First-principles data

NbV5Ru6 (Cmmm) / r2SCAN / Nb 4d orbital occupancy per atom 4.1 / normalized first moment of the occupied Nb 4d projected density of states about E_F -3.53 eV / V 3d orbital occupancy per atom 3.7 / normalized first moment of the occupied V 3d projected density of states about E_F -2.63 eV / Ru 4d orbital occupancy per atom 7.3 / normalized first moment of the occupied Ru 4d projected density of states about E_F -3.50 eV
Ta3V8Al (R3m) / r2SCAN / Ta 5d orbital occupancy per atom 4.0 / normalized first moment of the occupied Ta 5d projected density of states about E_F -1.58 eV / V 3d orbital occupancy per atom 4.0 / normalized first moment of the occupied V 3d projected density of states about E_F -1.32 eV / Al 3p orbital occupancy per atom 2.6 / normalized first moment of the occupied Al 3p projected density of states about E_F -2.68 eV
Y2Ni6B (R-3m) / r2SCAN / Y 4d orbital occupancy per atom 2.4 / normalized first moment of the occupied Y 4d projected density of states about E_F -3.19 eV / Ni 3d orbital occupancy per atom 8.9 / normalized first moment of the occupied Ni 3d projected density of states about E_F -2.24 eV / B 2p orbital occupancy per atom 2.9 / normalized first moment of the occupied B 2p projected density of states about E_F -4.36 eV
C10H16Ag2I4N4 (P-1) / r2SCAN+rVV10 / Ag 4d orbital occupancy per atom 9.9 / DOS-weighted average of E − E_VBM over occupied Ag 4d states -2.75 eV / C 2p orbital occupancy per atom 2.8 / DOS-weighted average of E − E_VBM over occupied C 2p states -6.45 eV / N 2p orbital occupancy per atom 2.8 / DOS-weighted average of E − E_VBM over occupied N 2p states -6.83 eV
K3Ce3PaS8 (R-3m) / r2SCAN+rVV10 / Pa 5f orbital occupancy per atom 1.8 / DOS-weighted average of E − E_VBM over occupied Pa 5f states -1.34 eV / S 3p orbital occupancy per atom 4.7 / DOS-weighted average of E − E_VBM over occupied S 3p states -3.40 eV
Ca3Pd2Al2 (Pbcm) / r2SCAN / Pd 4d orbital occupancy per atom 9.5 / normalized first moment of the occupied Pd 4d projected density of states about E_F -3.30 eV / Al 3p orbital occupancy per atom 2.8 / normalized first moment of the occupied Al 3p projected density of states about E_F -1.77 eV
C17H12N2O3 (Cc) / r2SCAN+rVV10 / C 2p orbital occupancy per atom 2.7 / DOS-weighted average of E − E_VBM over occupied C 2p states -5.15 eV / H 1s orbital occupancy per atom 0.7 / DOS-weighted average of E − E_VBM over occupied H 1s states -6.34 eV / O 2p orbital occupancy per atom 4.7 / DOS-weighted average of E − E_VBM over occupied O 2p states -3.75 eV
Y2Ir3PtSi4 (P-4m2) / r2SCAN / Si 3p orbital occupancy per atom 2.8 / normalized first moment of the occupied Si 3p projected density of states about E_F -4.36 eV
Pb2SnS3 (Imm2) / r2SCAN+rVV10 / S 3p orbital occupancy per atom 4.6 / DOS-weighted average of E − E_VBM over occupied S 3p states -3.35 eV
K3YPu2O9 (C2) / r2SCAN+U / Pu 5f orbital occupancy per atom 4.7 / DOS-weighted average of E − E_VBM over occupied Pu 5f states -2.09 eV / O 2p orbital occupancy per atom 4.6 / DOS-weighted average of E − E_VBM over occupied O 2p states -2.36 eV
NiRh2Cu (P4mm) / r2SCAN / Ni 3d orbital occupancy per atom 8.8 / normalized first moment of the occupied Ni 3d projected density of states about E_F -1.97 eV / Rh 4d orbital occupancy per atom 8.2 / normalized first moment of the occupied Rh 4d projected density of states about E_F -3.05 eV / Cu 3d orbital occupancy per atom 9.7 / normalized first moment of the occupied Cu 3d projected density of states about E_F -2.78 eV
Np2AmO6 (P-3m1) / r2SCAN+U / Np 6d orbital occupancy per atom 1.4 / normalized first moment of the occupied Np 6d projected density of states about E_F -4.49 eV / Np 5f orbital occupancy per atom 3.7 / normalized first moment of the occupied Np 5f projected density of states about E_F -1.36 eV / Am 6d orbital occupancy per atom 1.2 / normalized first moment of the occupied Am 6d projected density of states about E_F -4.32 eV